With HISS, we obtain for an O vacancy with 2 N in place of 2 O beside it near the interface of amorphous HfO2 on monolayer WSe2 (2.0 Å into the amorphous HfO2 from interface 1) (remark: one site in one model; the defect moves or rebonds away from this site; includes a wider rearrangement of the stack; a lower structure may be missing; not checked against measurements) a passivation reaction energy (negative if exothermic) exchanging atoms with N2 molecules and O2 molecules (Fermi level at mid-gap of monolayer WSe2) of 7.78 eV.
Calculations on neutral hydrolysis in water of the Si–C linkage in Si(OH)3–C6H5 (cluster model of a low-k film as made or after plasma exposure) (3 further explicit waters, in pure water, direct path with no adduct) with PBE0-D3(BJ)/SMD//B3LYP-D4 (remark: this method missed its lab check; the change with temperature is unreliable) yield a log10 k (Eyring, per bond, k in s⁻¹, 80 °C, pure water) of -12.3 and a log10 k (Eyring, per bond, k in s⁻¹, 160 °C, pure water) of -9.4.
With HSE06 hybrid DFT, we obtain for Sn on Ga's site with added H near the interface of amorphous Al2O3 on β-Ga2O3(-201) (0.5 Å into the β-Ga2O3 from interface 1) (remark: one site in one model; not checked against measurements) an energy gain on capture of a free H atom (positive if bound) without change of the charge state +1 of 1.16 eV, a binding energy (positive if bound) relative to a free H atom (Fermi level at the VBM of β-Ga2O3) of 5.40 eV and a binding energy (positive if bound) relative to a free H atom (Fermi level at mid-gap of β-Ga2O3) of 3.30 eV.
With r2SCAN ΔSCF on r2SCAN+rVV10 geometries, we obtain for a surface O atom (bonded to 2 Zn, and to Mo of the adsorbate; level with the adsorbate-free surface's top heavy atom) beside intact adsorbed MoF6 on clean wz-ZnO(10-10) surface (coverage 0.75 per nm²) (remark: its lab check passed, but had no case like this; at best metastable, as a reacted form is lower; a bond of the surface opens) an initial-state contribution to the O 1s core-level shift relative to the substrate peak of 1.38 eV.
Calculations on Zn-site Pd in MgZnO2 in Pmc2_1 (an ordered alloy) with r2SCAN with HSE06 band edges yield a zero-phonon line for electron capture in charge state +1 of 2.10 eV, a reorganisation energy λ for electron capture by a centre of charge +1 of 0.81 eV, a mean phonon energy ħω for electron capture at q = +1 of 66 meV, a lower-bound Huang-Rhys factor for capture of an electron by the defect with charge +1 of 12.2, a classical electron capture barrier for charge state +1 of 0.51 eV and an emission bandwidth at room temperature for electron capture by a center of charge +1 of 0.59 eV.
Calculations on Si-site Mo in 4H-SiC (4H polytype, charge +1, spin 1/2, on the quasi-cubic site of Si, about Cs symmetry, nucleus: Si with 4 C at 1.87 to 1.90 Å, 3.08 Å from the atom with the most spin, mean of 2 alike) with DD-PBE0 on HSE06 geometries yield an integrated spin magnetization in the atom's Voronoi volume of 0.015 electrons.
Calculations on an interstitial Ru atom in GaN (charge +1, spin 1/2, about Cs symmetry, nucleus: Ga with 4 N at 1.90 to 1.94 Å, 4.2 Å from the atom with the most spin) with r2SCAN on HSE06 geometries (remark: this charge is never the stable one) yield a ⁶⁹Ga quadrupole coupling constant of 1.62 MHz and an integrated spin magnetization in the atom's Voronoi volume of 0.027 electrons.
With r2SCAN meta-GGA, we obtain for Sn-site Pd in rutile SnO2 in P4_2/mnm (net spin 0 μB at charge 0 and 1 μB at charge -1) (remark: one charge would lose its carrier to a band; from an extrapolated curve; such barriers missed their lab check, and real ones can be far lower) a Marcus activation energy for electron capture by the defect in charge state 0 of 0.46 eV and an Eb (Marcus), hole capture, q = -1 of 0.42 eV.
With r2SCAN meta-GGA, we obtain for P on the Ir site at the coincidence interface between IrAl(110) and O-terminated α-quartz SiO2(0001) (substituting on the most open Ir site, one solute atom per 1.27 nm², matched at 10:6 surface cells, rotated by 0°, SiO2 strained by 1.4% and -0.6%) (remark: not checked against measurements; an idealized interface, with no sites tried inside the SiO2; the partner has distorted; the host has moments that may be an artifact) a segregation energy relative to a substitutional site in bulk IrAl (negative = favorable segregation) of -5.47 eV.
With RPBE//rev-vdW-DF2, we obtain for the decomposition of surface-bound MoO2Cl2 to surface-bound MoOCl2 and O on Mo(321) with 16.2 coadsorbed B atoms per nm² (1.11 nm² cell) (remark: the search may have missed a lower arrangement of the layer) an apparent activation energy relative to the gas-phase reactant of -0.49 eV and a change in transition-state energy from the clean surface, with both energies relative to the gas of 3.36 eV.
With r2SCAN-D4//ωB97X-D3(BJ), we obtain for gaseous CoF(iPr-amd) (name: (N,N'-diisopropylacetamidinato)fluorocobalt) (remark: not checked against measurements) a vertical electron affinity of 0.58 eV, an electron affinity E(optimized neutral) − E(optimized anion) of 0.88 eV and a negative-ion vertical detachment energy of 1.51 eV.
Calculations on a surface Ti atom (bonded to 2 H and 9 Ti, and to C and N of the adsorbate; 0.3 Å above the adsorbate-free surface's top heavy atom; one of 2 alike) beside reacted SiMe3(NHSiMe3) (split into C6H12NSi2 (on Ti) and 7 × H (on Ti)) on bare Ti(0001) slab (coverage 0.84 per nm²) with r2SCAN ΔSCF on r2SCAN+rVV10 geometries (remark: its lab check passed, but had no case like this; other products may be lower) yield a Ti 2p3/2 BE (vs. EF, one-point calibration to experiment) of 454.10 eV, a titanium 2p3/2 core-electron binding energy shift (ΔCEBE) from the same level in the substrate of 0.38 eV, an initial-state contribution to the Ti 2p3/2 core-level shift relative to the substrate peak of 0.48 eV and a final-state (screening) contribution to the Ti 2p3/2 binding energy shift from the substrate line of -0.10 eV.
With r2SCAN meta-GGA, we obtain for Si on Al's site next to Zr on Al's site in wurtzite AlN in P63mc (charge 0, C1 symmetry) a shortest Si–N bond length at the defect of 1.702 Å and a total spin magnetic moment of 2 Bohr magnetons.
With LAK on r2SCAN geometries, we obtain for an O atom (bonded to 1 Ga and 3 Zn; 2.72 Å from the defect) at interstitial H (charge -1; as H on metal; nearest metals Zn at 1.7 Å, Zn at 1.7 Å, Zn at 2.6 Å, Ga at 2.7 Å and Zn at 2.7 Å) in amorphous oxide of Ga and Zn in the atomic ratio 1:2 (remark: such values missed their lab check; a learned potential made the glass; usually not the lowest form at this charge) a ¹⁷O QCC (C_Q) of 1.88 MHz.
With r2SCAN meta-GGA, we obtain for Ga substituting for Al near the a-Al2O3/a-InGaZn4O7 interface (1.8 Å into the amorphous Al2O3 from interface 2, at a site bonded to 5 O, Fermi level at the VBM of amorphous InGaZn4O7, against α-Ga and fcc Al) (remark: one site in one model; not checked against measurements) a defect formation energy E_f for q = 0 of 2.96 eV.
With HSE06 hybrid DFT, we obtain for a Ge atom (bonded to 4 Si at 2.39 to 2.53 Å; 2.3 Å from the defect's centre; 0.5 Å into the Si0.75Ge0.25 from the interface) at a Ge vacancy (charge 0; 2.1 Å into the Si0.75Ge0.25 from the interface) in a stack of SiO2 on the (001) surface of Si0.75Ge0.25 constrained in plane to the silicon lattice (remark: one small model of the interface; the alloy is an ordered stand-in) a q_Ge (IAO, ground state) of -0.31 e.
With LAK on r2SCAN geometries, we obtain for cubic SrTiO3 (Pm-3m) with Cl on 1.23% of the O sites (6.2×10²⁰ cm⁻³) (periodic array of neutral dopants, at the undoped r2SCAN lattice, no spin-orbit coupling) (remark: the same calculation in HSE06 missed its lab check; forms that distort the whole host were lower) a computed change in the gap between the host-like VBM and CBM on doping of 0.064 eV.
With r2SCAN meta-GGA, we obtain for B on a lattice site next to S on a lattice site in Si (in its lowest form at each charge) a transition level ε(1+/0) measured from the VBM of 0.51 eV, a rate of change with pressure of ET − EV for the (+1/0) level of -8 meV/GPa and a pressure coefficient of EC − ε(+1/0) of -10 meV/GPa.
Calculations on a perovskite cell of 8 BaZrO3 units with 2 of its zirconium atoms replaced by tin (one quasi-random cell, stress-free, space group P4/mmm, pseudocubic axes a ≤ b ≤ c, single domain at 0 K and fixed strain) with r2SCAN+rVV10 with PBEsol's Born charges and ε∞ (remark: not checked against measurements; its symmetry isn't settled) yield an effective k value along c over ±1 MV/cm of 38.3, an induced polarisation along the c axis at 1 MV/cm of 3.31 μC/cm2 and an energy storage density at 1 MV/cm along c of 1.66 J/cm³.
With PW6B95-D3(BJ)//ωB97X-D3(BJ), we obtain for the reactant complex of the gas-phase ligand exchange Rh(EtCp)(CO)2 + Al(CH3)3 → Rh(CH3)(CO)2 + Al(EtCp)(CH3)2 (singlet) (remark: not checked against measurements) a H(298 K) − ΣH(free reactants, 298 K) of -58.3 kJ/mol.
With PBE0-D3(BJ)/SMD//B3LYP-D4, we obtain for Si–Si bond rupture in aqueous medium with F⁻ as the etching species (silicon represented by the cluster SiH(SiH3)2–SiH3) (1 further explicit water, etchant at 1 mol/L, associative path) (remark: this method missed its lab check; no saddle was found, so a constrained structure stands in for it; with so few waters the separated reactants lie too high, so the etchant seems too reactive) a Gibbs energy of activation Δ‡G for TS1 measured from the isolated reactants (formation of the Si-F bond, 25 °C) of 27.1 kJ/mol.
Calculations on gaseous Mo(PhEt) (name: (ethylbenzene)molybdenum) with G0W0@ωB97X-D3(BJ)//ωB97X-D3(BJ) (remark: not checked against measurements) yield a binding energy of occupied level 7 counted down from the HOMO, degenerate levels counted once of 11.9 eV, a binding energy of occupied level 8 counted down from the HOMO, degenerate levels counted once of 12.2 eV, a binding energy of occupied level 9 counted down from the HOMO, degenerate levels counted once of 12.9 eV, a binding energy of occupied level 10 counted down from the HOMO, degenerate levels counted once of 13.3 eV, a binding energy of occupied level 11 counted down from the HOMO, degenerate levels counted once of 13.9 eV and a binding energy of occupied level 12 counted down from the HOMO, degenerate levels counted once of 14.3 eV.
With rev-vdW-DF2, we obtain for Ni at the coincidence interface of Cu(111) with two sheets of graphene (one solute atom per 0.66 nm², matched at 12:13 surface cells, rotated by 16.1°, graphene strained by -1.5% and -1.5%) (remark: the same calculation in r2SCAN missed its lab check; an idealized interface, with no sites tried inside the graphene) a Rice-Wang work-of-separation change ΔW_sep per segregated atom ending up on the exposed graphene (positive if strengthening) of 3.34 eV.
With DFT-LDA, we obtain for a 6-layer WSe2 film with layer sequence AbA BcB AbA BcB CaC AbA (anion sites in capitals, lettered from the bottom) (sites lettered from the bottom, anions in capitals) (remark: not checked against measurements) an in-plane lattice constant held at the single-layer value of 3.252 Å, an electrostatic potential difference (vacuum above minus vacuum below) of -199.3 mV and an out-of-plane 2D polarisation (positive upwards) of -1.765 pC/m.